DFT results

At the r2SCAN level, the (11-20) facet of rhombohedral Mg<sub>2</sub>CdZnTe<sub>4</sub> (space group R3m) (4.5 Å film) shows a calculated E<sub>g</sub>^dir of 2.963 eV.

At the PBEsol level, CuCd2GaTe4 (space group I-42m) shows a cell volume per atom of 30 Å^3/atom.

According to HSEsol, the (110) surface of Sc2CuS (space group Cmcm) (10.5 Å film) (remark: doubtful: it includes the strain energy of another functional's geometry) has a surface energy per unit area of 1.5 J/m^2.

According to MACE-MPA-0 (machine-learned potential), Ni substituting for Co in Sc2RuCo (space group P4/mmm) (1 in 8) has a substitutional energy of -0.4 eV.

At the r2SCAN+rVV10 level, the (110) facet of tetragonal CoPtCu (space group P4mm) (5.7 Å film) (remark: doubtful: it includes the strain energy of another functional's geometry) shows a surface energy per unit area of 2.4 J/m^2.

At the r2SCAN+D3(BJ) level, a neutral missing Te atom in monoclinic HgTeSe<sub>2</sub> (space group C2/m) (36-atom cell) shows an avg. 1NN radial relaxation around the defect (+ outward, − inward) of -0.102 angstrom and a maximum change in position of a host atom of 0.313 angstrom.

According to HSE06, the (11-20) facet of rhombohedral Y<sub>4</sub>RuCu<sub>2</sub>Zn (space group R-3m) (7.3 Å film) (remark: doubtful: it includes the strain energy of another functional's geometry) has a surface energy per unit area of 1.2 J/m^2.

According to PBEsol, Bi substituting for Ge (site 1 of 2) in Ge (space group P43212) (1 in 48) has a substitutional energy of 0.9 eV.

According to rVV10+SOC, Na2LiScCl6 (space group R3) has a calculated largest gap near E<sub>F</sub> of 3.924 eV and a calculated gap between the highest occupied and lowest unoccupied levels of 3.924 eV.

According to HSE12s, Nb3SBr7 (space group P3m1) has a calculated E<sub>g</sub>^dir of 1.604 eV.

At the HISS level, the (001) surface of Au2Ag8In (space group C2/m) (6.2 Å film) shows a calculated energy gap of 0.0 eV.

At the MS2 level, an As substitutional on N (site 2 of 2) in orthorhombic MgGeN<sub>2</sub> (space group Pna2<sub>1</sub>) (1 in 16) (remark: doubtful: it includes the strain energy of another functional's geometry) shows a substitutional energy of 2.6 eV.

According to r2SCAN, a sheet of AgBrCl (space group Cm) (3 layers) (remark: doubtful) has a WF of 6.5 eV.

According to vdW-DF-C09, a Ca substitutional on Sr in triclinic Sr<sub>2</sub>Pt<sub>2</sub>Sn (space group P-1) (1 in 12) has a density of states N(E) averaged over approximately E<sub>F</sub> ± 0.4 eV of 0.481 states/eV per atom.

At the MS2 level, a S substitutional on Se (next to 4 Ca and 2 Y) in tetragonal CaYSe<sub>2</sub> (space group P4/mmm) (25% S) shows a density of states N(E) averaged over approximately E<sub>F</sub> ± 0.4 eV of 0.301 states/eV per atom.

At the PBEsol level, a Pd substitutional on Ir (site 3 of 3) in monoclinic W<sub>2</sub>Ru<sub>3</sub>Ir<sub>3</sub> (space group Pm) (1 in 12) shows a substitutional energy of 0.7 eV.

At the LDA level, a neutral missing La atom (next to 1 Ga, 3 La and 2 Si) in triclinic La<sub>8</sub>Ga<sub>2</sub>Si (space group P-1) (33-atom cell) shows a density of states N(E) averaged over approximately E<sub>F</sub> ± 0.4 eV of 1.074 states/eV per atom.

According to HSE12, the (10-10) surface of Ta2RuFe3 (space group P63/mmc) (12.4 Å film) has a calculated energy gap of 0.0 eV.

At the HSE06 level, the (100) facet of monoclinic Pd<sub>2</sub>Au<sub>8</sub>Al (space group C2/m) (6.9 Å film) (remark: doubtful: it includes the strain energy of another functional's geometry) shows a surface energy per unit area of 1.2 J/m^2.

At the r2SCAN+rVV10 level, the neutral N interstitial in rhombohedral Pt<sub>3</sub>Se<sub>4</sub> (space group R-3m) (28-atom cell) shows a maximum change in position of a host atom of 0.521 angstrom.

According to r2SCAN, BeZn2Te3 (space group P3m1) has a ΔE<sub>f</sub> of -0.5 eV/atom.

According to OFR2, neutral Sr on the Ta site in tetragonal SrTaIr (space group P4/nmm) (24-atom cell) has a density of states N(E) averaged over approximately E<sub>F</sub> ± 0.4 eV of 0.802 states/eV per atom.

At the HSE06 level, the (100) facet of tetragonal RhPt<sub>2</sub>Zn (space group I4/mmm) (7.7 Å film) (remark: doubtful) shows a WF of 5.1 eV.

According to PBEsol, an Ag substitutional on Ti in trigonal TiSi<sub>2</sub> (space group P3<sub>2</sub>12) (1 in 9) has a density of states N(E) averaged over approximately E<sub>F</sub> ± 0.4 eV of 0.380 states/eV per atom.